Simulation summary

With r²SCAN+rVV10, we obtain for orthorhombic Li3OsBr8 (C222, No. 21) an electron effective mass of 2.80 m0.
With r²SCAN+rVV10, we obtain for rhombohedral Tl3Pu3HfS8 (R-3m, No. 166) an electron effective mass of 8.40 m0.
With r2SCAN meta-GGA, we obtain for orthorhombic gadolinium molybdate (Gd2Mo3O12) (Pba2, No. 32) an electron effective mass of 3.10 m0.
Calculations on tetragonal ordered NaI0.8Cl0.2 (I4/mmm, No. 139) with r²SCAN+rVV10 yield an electron effective mass of 0.33 m0.